Calculated properties

Crystal & Space group & Case & Functional & Remark & Defect formation enthalpy ΔH$_{f}$ [eV] \\
\hline
AuPt$_{2}$Mg$_{3}$ & P4/mmm, No. 123 & neutral magnesium antisite on the gold site, supercell size: 54 atoms, reference: pure elements & GGA-PBEsol & - & 0.85 \\
ordered GaAs$_{0.4}$Sb$_{0.6}$ & Cm, No. 8 & neutral arsenic-site vacancy (site 2 of 2), supercell size: 30 atoms, reference: pure elements & PBEsol+D3 & doubtful: it includes the strain energy of another functional's geometry & 2.91 \\
Ir$_{3}$Sc$_{5}$ & P$\bar{1}$, No. 2 & neutral iridium self-interstitial, Sc-rich limit, 32-atom supercell & HSE06 & doubtful: it includes the strain energy of another functional's geometry & 1.83 \\
Au$_{2}$AgCsSe$_{2}$ & C2/m, No. 12 & neutral gold-site vacancy, supercell size: 36 atoms, reference: pure elements & r²SCAN & - & 1.21 \\
Mo3RuIrPt & Amm2 & neutral Mo-on-Ir antisite (site 1 of 2), 36-atom cell, from the pure elements & GGA-PBEsol & - & 0.72 \\
Al$_{9}$Cu$_{2}$Pt$_{4}$ & P$\bar{1}$, No. 2 & neutral aluminum antisite on the copper site, supercell size: 30 atoms, reference: pure elements & vdW-DF-cx & doubtful: it includes the strain energy of another functional's geometry & 1.27 \\
NbW$_{2}$TiO$_{8}$ & Pmmm, No. 47 & neutral tungsten-site vacancy (site 2 of 2), supercell size: 36 atoms, reference: pure elements & PET-MAD-S 1.6 (machine-learned potential) & - & -0.68 \\
W$_{3}$TaS$_{3}$Se$_{5}$ & Cm, No. 8 & neutral tantalum antisite on the tungsten site (next to 1 S and 5 Se), supercell size: 24 atoms, reference: pure elements & rVV10 & - & -0.66 \\
CdPbSTe & Pmm2, No. 25 & neutral cadmium-site vacancy, supercell size: 32 atoms, reference: pure elements & r²SCAN+rVV10 & doubtful: a reported test of magnetic order or of stability may not show what is said of it & 1.03 \\
BiAu$_{3}$Sr$_{4}$ & I4/mmm, No. 139 & neutral bismuth antisite on the strontium site, supercell size: 32 atoms, reference: pure elements & r²SCAN & doubtful & 1.25 \\
In$_{4}$Ag$_{3}$Ba & P4/mmm, No. 123 & neutral silver-site vacancy (5-fold site), supercell size: 32 atoms, reference: pure elements & r²SCAN & - & 0.62 \\
CuAgScY & P4mm, No. 99 & neutral yttrium antisite on the scandium site, supercell size: 32 atoms, reference: pure elements & LDA & doubtful: it includes the strain energy of another functional's geometry & -0.24 \\
Ga$_{4}$PtIr$_{3}$Sr$_{2}$ & P$\bar{4}$m2, No. 115 & neutral platinum antisite on the iridium site (4-fold site), supercell size: 30 atoms, reference: pure elements & PET-MAD-S 1.6 (machine-learned potential) & - & -0.63 \\
B$_{3}$N$_{2}$As & P3m1, No. 156 & neutral boron-site vacancy (site 3 of 6), supercell size: 48 atoms, reference: pure elements & GGA-PBEsol & - & -3.52 \\
Sn$_{2}$InPd$_{2}$RhY$_{3}$ & Cm, No. 8 & neutral palladium-site vacancy, supercell size: 27 atoms, reference: pure elements & HSE06 & doubtful: it includes the strain energy of another functional's geometry & 2.49 \\
Mo$_{4}$Zr$_{4}$CN$_{7}$ & Pm, No. 6 & neutral molybdenum-site vacancy (site 3 of 4), supercell size: 32 atoms, reference: pure elements & GGA-PBEsol & - & 2.20 \\